First-principles data

GGA-PBEsol predicts that mu-Nb6Co7 has a density of states within about 0.4 eV of the Fermi level of 1.264 states/eV per atom, a spin polarisation near the Fermi level of -2.25 % and a largest spin moment on one atom of 0.603 μB.

MACE-MPA-0 (machine-learned potential) predicts that InPtSi (No. 62) (remark: without LO-TO splitting) has a top optical phonon of 317 cm⁻¹.

evGW0@r2SCAN predicts that Mg2SnSe4 (No. 121) has a calculated band gap of 3.52 eV.

r²SCAN gives Zr5Ru4In (No. 123) (uniaxially strained by -2.4% along [100]) a uniaxial stress, positive in tension of -5.773 GPa.

r²SCAN gives MnF6 (No. 148) a net moment of 0.14 μB per atom.

MS0 predicts that LaTiAl2O6 (No. 164) has a net moment of 0.10 μB per atom.

PBE+U predicts that K3MnZn2F9 (No. 194) has a largest spin moment on one atom of 4.670 μB.

r²SCAN predicts that PbSnZnSe3 (No. 156) has a mean electron mass of 0.57 electron masses.

rev-vdW-DF2 predicts that Ti2SnSe6 (No. 162) has a density of states within about 0.2 eV of the Fermi level of 0.404 states/eV per atom, a shear modulus (Hill average) of 16.96 GPa, a Young's modulus (Hill average) of 44.04 GPa, an elastic constant C11 of 84.69 GPa, an elastic constant C12 of 33.60 GPa and an elastic constant C13 of 24.04 GPa.

HISS predicts that Fe13Ge3 (No. 221) (+1.5% (001) biaxial strain) has a density of states within about 0.4 eV of the Fermi level of 0.238 states/eV per atom, a spin polarisation near the Fermi level of -10.33 % and a largest spin moment on one atom of 3.195 μB.

rev-vdW-DF2 gives Hf3NbO8 (No. 65) (remark: doubtful: a missing or small moment may come from starting with too little spin, or none) a density of states within about 0.4 eV of the Fermi level of 0.407 states/eV per atom.

WC predicts that RhCuAl2 (No. 123) (remark: without LO-TO splitting) has a top optical phonon of 373 cm⁻¹.

GGA-PBEsol predicts that Sc4BSb2 (No. 139) has a volume of 21.3 Å³ per atom.

GAM predicts that MgBr2 (I-42d) (remark: doubtful) has a hole mass (harmonic mean over directions) of 4.165 m_e.

HSE predicts that LiP3O8 (No. 12) has a calculated smallest direct gap of 6.740 eV.

HSE gives Sc2Cu2GeSiSb2 (P-4m2) a density of states within about 0.2 eV of the Fermi level of 0.384 states/eV per atom, a shear modulus (Hill average) of 42.29 GPa, a Young's modulus (Hill average) of 108.8 GPa, an elastic constant C11 of 140.4 GPa, an elastic constant C12 of 73.48 GPa and an elastic constant C13 of 64.17 GPa.